Calculated properties

According to GGA-PBE, O substituting for N (next to 1 Al and 4 Sc) in ScAl2N3 (P-3m1) (1 in 18) has an a-axis length of 3.493 Å, a c-axis length of 12.75 Å, a mean dopant-site bond length (CN = 5) of 2.153 Å and a volume change per atom of -0.172 %.
At the GGA-PBEsol level, a F substitutional on O (FO) (site 3 of 5) in monoclinic TiO2 (C2, no. 5) (1/16 substitution) shows an a-axis length of 8.688 Å, a b-axis length of 13.67 Å, a c-axis length of 5.593 Å, a mean dopant-site bond length (CN = 2) of 1.941 Å and a volume change per atom of 2.336 %.
According to GGA-PBEsol, orthorhombic ordered AlAs0.25Sb0.75 (Amm2, no. 38) has an a-axis length of 4.272 Å, a b-axis length of 8.543 Å, a c-axis length of 12.06 Å, a calculated density of 4.134 g/cm3, a mean nearest-neighbor separation of 2.570 Å and a mean Al–neighbor distance (4 nearest neighbors) of 2.616 Å.
At the GGA-PBE level, a (010) slab of GaTi2Si (roughly 10 angstroms thick, using the ordered phase's crystallographic axes) shows an a-axis length of 3.685 Å, a b-axis length of 6.725 Å, a mean nearest-neighbor separation of 2.558 Å and a distance between the outermost atomic planes of 9.896 Å.
At the GGA-PBEsol level, an In substitutional on Zn (InZn) (next to 4 S) in rhombohedral ordered Mg0.25Zn0.75S0.75Se0.25 (R3m, no. 160) (1/12 substitution) shows an a-axis length of 3.933 Å, a c-axis length of 38.39 Å, a mean dopant-site bond length (CN = 4) of 2.579 Å and a volume change per atom of 2.853 %.
At the GGA-PBEsol level, monoclinic ordered Sn0.4Ge0.6 (Cm, no. 8) shows an a-axis length of 22.18 Å, a b-axis length of 4.252 Å, a c-axis length of 6.014 Å and a ∠(a, c) of the conventional cell of 105.7 degrees.
According to r²SCAN, hexagonal Laves phase Al2Zr has an a-axis length of 5.275 Å, a c-axis length of 8.739 Å, a calculated density of 4.579 g/cm3, a mean nearest-neighbor separation of 2.766 Å and a shortest interatomic distance d_min of 2.575 Å. Measurements on it find a = 5.282, c = 8.748 Å (Zn2Mg type) and a density of 4.56 g/cm³ (C14, MgZn2 type Laves phase, calculated from X-ray cell).
According to GGA-PBEsol, cubic GeSe2 (Pa-3, no. 205) has an a-axis length of 6.621 Å, a calculated density of 5.277 g/cm3, a mean nearest-neighbor separation of 2.529 Å and a shortest interatomic distance d_min of 2.395 Å. Experiment gives GeSe2 (amorphous) a density of 4.22 g/cm³.
At the GGA-PBEsol level, an Al substitutional on Si (AlSi) in ε-CoSi (1/16 substitution) shows an a-axis length of 4.396 Å, a mean dopant-site bond length (CN = 13) of 2.544 Å and a volume change per atom of 0.667 %.
According to r²SCAN, trigonal ordered Hg0.25Mg0.75S0.5Se0.5 (P3m1, no. 156) has an a-axis length of 4.155 Å, a c-axis length of 13.50 Å, a calculated density of 4.077 g/cm3, a mean nearest-neighbor separation of 2.500 Å and a shortest interatomic distance d_min of 2.448 Å.
According to LDA, a Sn substitutional on Al (SnAl) (next to 2 Ir and 6 Rh) in monoclinic Al3Rh2Ir (C2/m, no. 12) (1/12 substitution) has an a-axis length of 4.223 Å, a b-axis length of 12.70 Å, a c-axis length of 2.978 Å, a mean dopant-site bond length (CN = 8) of 2.629 Å and a volume change per atom of 2.437 %.
According to GGA-PBEsol, zinc-blende AlP (F-43m) has an a-axis length of 5.471 Å. Experiment gives it a = 5.47 Å (zincblende, 298 K).
At the GGA-PBE level, V substituting for Cr (site 2 of 3) in Cr5Te8 (P-3m1) (20% V) shows an a-axis length of 7.919 Å, a c-axis length of 6.034 Å, a mean dopant-site bond length (CN = 8) of 2.813 Å and a volume change per atom of -0.949 %.
At the GGA-PBEsol level, orthorhombic Ta2O5 (Pmmn, no. 59) shows an a-axis length of 3.845 Å, a b-axis length of 13.02 Å, a c-axis length of 3.867 Å, a calculated density of 7.584 g/cm3, a mean nearest-neighbor separation of 1.931 Å and a shortest interatomic distance d_min of 1.903 Å. In the lab, Ta2O5 (phase not stated) shows a density of 8.2 g/cm³ (given as specific gravity).
At the PBE+D3(BJ) level, S substituting for Br in NiBrI (R3m) (1 in 8) shows an a-axis length of 3.747 Å, a c-axis length of 18.19 Å, a mean dopant-site bond length (CN = 3) of 2.304 Å and a volume change per atom of -2.354 %.
According to GGA-PBEsol, a free-standing 2D crystal of InTe has an a-axis length of 4.268 Å and a distance between the outermost atomic planes of 5.542 Å.